DFT results

crystal	symmetry	system	method	result
α-Ti	-	-	GGA-PBEsol	lowest zone-centre optic mode frequency (negative when imaginary) 128.1 1/cm
C15 Laves phase TaV2	-	-	PET-OMAD-S (machine-learned potential)	lowest zone-centre optic mode frequency (negative when imaginary) 139.3 1/cm
ordered K0.5Rb0.5Au	#225	under biaxial strain of -2.4% in the (001) plane	DFT-LDA	lowest zone-centre optic mode frequency (negative when imaginary) 32.67 1/cm
Ba2 O6 Sn1 Zr1	#123	under biaxial strain of +2.4% in the (110) plane	GGA-PBEsol	lowest zone-centre optic mode frequency (negative when imaginary) 64.02 1/cm; mean electronic dielectric constant ε∞ 4.740; long-wavelength refractive index n∞ averaged over polarisation directions 2.177
ordered Mg0.5Zn0.5O	#31	uniaxially strained by -0.8% along [001]	GGA-PBE	lowest zone-centre optic mode frequency (negative when imaginary) 77.58 1/cm
half-Heusler YPdBi	-	uniaxially strained by +3% along [110]	GGA-PBE	lowest zone-centre optic mode frequency (negative when imaginary) 113.1 1/cm
N1 Ti1	-	under biaxial strain of -1.5% in the (001) plane	GGA-PBEsol	lowest zone-centre optic mode frequency (negative when imaginary) 516.5 1/cm
Sn2GeSi	P3m1	at 4.5 GPa	GGA-PBE	lowest zone-centre optic mode frequency (negative when imaginary) 33.81 1/cm
Ba1 O6 Pb1 Sn2	#38	-	PET-OMAD-S+D3(BJ) (machine-learned potential)	lowest zone-centre optic mode frequency (negative when imaginary) -35.41 1/cm
Mg2 O4 Sn1	#227	constrained to the Mg2GeO4 lattice	GGA-PBEsol	lowest zone-centre optic mode frequency (negative when imaginary) 162.1 1/cm; mean electronic dielectric constant ε∞ 3.676; long-wavelength refractive index n∞ averaged over polarisation directions 1.917; optical birefringence (extraordinary minus ordinary) 0.000
Au1 Cu1 Fe2 Sb2	#115	-	MACE-MPA-0 (machine-learned potential)	lowest zone-centre optic mode frequency (negative when imaginary) 60.52 1/cm
Ge1 Sb1 Sc1 Te4	#119	-	PET-MAD-S 1.6 (machine-learned potential)	lowest zone-centre optic mode frequency (negative when imaginary) -117.3 1/cm